DFT results

ZrNaKCl6 in I-4, #82 by PET-MAD-S 1.6 (machine-learned potential) -> highest Γ-point phonon frequency of the simulation cell 324.9 cm⁻¹
Zr3SeS2H3Cl3 in Cm, #8 by r2SCAN+D3(BJ) -> highest Γ-point phonon frequency of the simulation cell 1366 cm⁻¹, E_mix (ref. ZrSHCl and ZrSeHCl, both R3m) 0.356 meV atom⁻¹
SnBaO3 in Pnma, #62 by DFT-PBEsol -> highest Γ-point phonon frequency of the simulation cell 671.8 cm⁻¹
ordered Mg0.5Hg0.5Te0.25Se0.75 in Cm, #8 by DFT-HSE06 -> highest Γ-point phonon frequency of the simulation cell 285.8 cm⁻¹, E_mix (ref. MgHgSe2 and MgHgTe2, both Cm) 11.04 meV atom⁻¹
PdSr2O3 in Immm, #71 by DFT-r2SCAN -> highest Γ-point phonon frequency of the simulation cell 731.5 cm⁻¹
ScLi2NaP2 in P-3m1, #164 by DFT-HSE06 -> highest Γ-point phonon frequency of the simulation cell 498.6 cm⁻¹
ordered In0.25Ga0.75As0.25Sb0.75 in Pm, #6 by DFT-r2SCAN -> highest Γ-point phonon frequency of the simulation cell 224.3 cm⁻¹
Rh2CdMgGe in Cm, #8 by PET-OMat-S (machine-learned potential) -> highest Γ-point phonon frequency of the simulation cell 306.1 cm⁻¹, E_mix (ref. Mg2Rh2Ge and Cd2Rh2Ge, both Immm) -2.000 meV atom⁻¹
ZrNa2Cl6 in I4/m, #87 by DFT-PBEsol -> highest Γ-point phonon frequency of the simulation cell 335.6 cm⁻¹
HfSe2 in Fddd, #70 by PET-OMat-S (machine-learned potential) -> highest Γ-point phonon frequency of the simulation cell 236.2 cm⁻¹
InAsO4 in Cmmm, #65 by MACE-MPA-0 (machine-learned potential) -> highest Γ-point phonon frequency of the simulation cell 730.5 cm⁻¹
CrBaSO in P21/m, #11 by CHGNet 0.3.0 (machine-learned potential) -> highest Γ-point phonon frequency of the simulation cell 451.1 cm⁻¹